DFT results

[r2SCAN] MoSi2 (moly disilicide) (space group I4/mmm, No. 139), freestanding nanowire (growth direction [001], diameter 0.77 nm), modeled as a periodic Mo9Si18 cell of 27 atoms: mean change in bond length on relaxing from the ideal cut = -1.7 %, largest distance between nuclei across the wire = 6.2 Å
[rev-vdW-DF2] surface reaction SiH4_ads + Cl_ads → SiH3_ads + HCl_ads on Si-terminated NiSi2(111) (remark: not checked against measurements): reaction energy (each species adsorbed separately) = 0.66 eV
[transition-state theory on r2SCAN+rVV10] clean Ge(001)-(2×1), reaction GaCl3(g) → GaCl2* + Cl* (dissociative adsorption; the two halves go to opposite ends of two neighbouring dimers) at whichever two nearby dimer atoms give the lowest path (bare Ge and bare Ge), 2.56 nm² surface cell (remark: this method missed its lab check on barriers; a higher saddle may lie on the way; a lower path may exist): log10 of the rate constant of crossing the barrier in s⁻¹ (from the adsorbed state, 300 °C) = 7.6, log10 of the rate constant of crossing the barrier in s⁻¹ (from the adsorbed state, 400 °C) = 8.3, log10 of the rate constant of crossing the barrier in s⁻¹ (from the adsorbed state, 500 °C) = 8.8
[ωB97M-V//ωB97X-D3(BJ)] gaseous CuFCl, name: chlorofluorocopper: vertical ionization energy = 11.79 eV
[r2SCAN+rVV10] orthorhombic (Pca2_1) Hf0.5Zr0.5O2(001) ferroelectric capacitor with N-terminated VN(111) electrodes at zero bias, 8 cation planes thick, ordered alloy, rock-salt VN strained to fit the film, abrupt single-domain model, polarization counted from cubic fluorite, at the interface that the polarization points toward (remark: not checked against measurements; an electrode reconstructed; the film reconstructed here): areal density of contacts from the film's Zr to the electrode's N = 8.8 per nm², shortest length of contacts from the film's Zr to the electrode's N = 2.21 Å, mean length of contacts from the film's Zr to the electrode's N = 2.46 Å, areal density of contacts from the film's Zr to the electrode's V = 10.1 per nm², shortest length of contacts from the film's Zr to the electrode's V = 2.87 Å, mean length of contacts from the film's Zr to the electrode's V = 3.29 Å
[optB88-vdW//rev-vdW-DF2] Ir(CH3C(O)CC(CH3)O)(acac)2 adsorbed on Ir(211), acac: acetylacetonate (remark: the same calculation in rev-vdW-DF2 missed its lab check): formation energy (against Ir(s), CH4(g), H2O(g) and H2(g)) = 12.60 eV
[harmonic transition-state theory on RPBE//rev-vdW-DF2] elementary step SiFN(CH3)2* + * → SiN(CH3)2* + F* on tetragonal WSi2(112) with Si termination: log10 of the forward rate constant in s⁻¹ (200 °C) = 6.6, log10 of the forward rate constant in s⁻¹ (300 °C) = 7.8, log10 of the forward rate constant in s⁻¹ (400 °C) = 8.7, log10 of the backward rate constant in s⁻¹ (300 °C, per site at unit coverages) = 4.9
[rev-vdW-DF2] reaction Ru(acac)3* + O* → Ru(acac)2* + CH3C(O)2CHC(CH3)O* on Ru(10-11), acac: acetylacetonate (remark: this method puts whole depositions too far uphill; close to its periodic image, so may depend on the cell's size): reaction energy (each species adsorbed separately) = 0.18 eV